Simulation summary

Ru2Rh2NiAl5(110) surface in P4mm, film 8.4 angstroms in thickness by PBEsol → computed E_g 0.00 eV
V2GaC MAX phase, Br at the C position, 1 out of 8 by PBEsol → ΔE_sub 5.44 eV
In2AsSb in I-42d by PET-OMAD-S (machine-learned potential) → atomic volume 31.3 A^3/atom
NaLiPo in P4/nmm, Sb substituting for Po, 1 in 8 by TASK (remark: doubtful) → cell spin magnetic moment 0.276 μB, largest local spin magnetic moment μ_spin 0.090 μB
MgAl2GeN4 in Amm2 by PBEsol → threshold energy for strong absorption (10 per micrometer) 3.906 eV, optical reflectivity at a wavelength of 589 nm 17.04 %, refractive index at a wavelength of 589 nm 2.404, extinction coefficient κ (λ = 589 nm) 0.068, refractive index at a wavelength of 193 nm 2.744, extinction coefficient κ (λ = 193 nm) 1.325
InBi2 in P6/mmm by PBEsol (remark: doubtful) → density of states within about 0.4 eV of the Fermi energy 0.544 states/eV per atom
V8Ga2C3N3 in P-3m1 by MS-PBEl (remark: doubtful: it includes the strain energy of another functional's geometry) → E_form -0.68 eV atom⁻¹
CrCo4Ga3 in P4/mmm by optB88-vdW (remark: doubtful: the average over energy may be far from the value at the Fermi level itself, and can even change the other way) → spin polarisation near the Fermi level 44.36 %
A15 Ta3Sn, Si at the Sn position, 1 out of 8 by PET-MAD-S 1.6 (machine-learned potential) → ΔE_sub -1.06 eV
Ti2AlC MAX phase in P63/mmc, Nb substituting for Ti, 1 in 16 by PBEsol → density of states within about 0.4 eV of the Fermi energy 0.390 states/eV per atom
LaIrPtSi2 in P4/nmm, (100) surface, 6.3 Å film by PET-OMAD-S (machine-learned potential) → E_surf 1.50 J/m^2
CoCrAs2(100) surface in Pmn21, film 3.5 angstroms in thickness by HSEsol → computed E_g 0.00 eV
Ti2Cr(101) surface in I4/mmm, film 5.8 angstroms in thickness by PET-OMat-S (machine-learned potential) → E_surf 2.23 J/m^2
TiMnRh2(110) surface in P4/mmm, film 8.7 angstroms in thickness by LDA → computed E_g 0.00 eV
As2Se3 in P-3m1, 2D sheet, 1 monolayer by MS1 → computed minimum direct energy gap 1.219 eV; vs measured: bulk As2Se3 (phase not stated): smallest direct gap = 2.0 eV (single crystal, 300 K, optical absorption)
CoPt2Ni in I4/mmm, (100) surface, 9.4 Å film by LDA → net spin moment 0.83 Bohr magnetons per atom
SrCaGe in F-43m, Lu at the Ca position, 1 out of 8 by r2SCAN → unit-cell edge length a 7.382 Å, ⟨d_NN⟩ (dopant site, 4-fold coordination) 3.082 Å, per-atom volume change ΔV/V_0 -1.619 %
AlGaP2Te4Se4 in P1 by r2SCAN → θ_D from the mean sound velocity 172.3 K
BaSr2Ca4 in P3m1, neutral Ba antisite on the Ca site (next to 3 Ba, 6 Ca and 3 Sr), cell size N_atoms = 28 by r2SCAN → maximum host-atom displacement 0.069 Å
MgScRhPt in F-43m by PET-MAD-S 1.6 (machine-learned potential) → arithmetic mean of the Voigt and Reuss shear moduli 42.33 GPa, VRH-averaged elastic modulus E 114.3 GPa, stiffness matrix element C11 152.7 GPa, stiffness matrix element C12 113.8 GPa, stiffness matrix element C44 70.75 GPa, ν (Hill average) 0.350
LaIrAl6 in P4/mmm, Y at the La position, 1 out of 4 by HSE06 → density of states within about 0.4 eV of the Fermi energy 0.263 states/eV per atom
BaRh2P2 in I4/mmm by PBEsol+DMFT → largest lasting magnetic moment of any d shell in the paramagnetic regime 0.079 μB, largest instantaneous d-electron local moment 1.206 μB
Zr2BiAs in P63/mmc, Pb at the Bi position, 1 out of 8 by HSE06 → density of states within about 0.4 eV of the Fermi energy 0.330 states/eV per atom
MgRhNiIn in F-43m by r2SCAN → E_form -0.38 eV atom⁻¹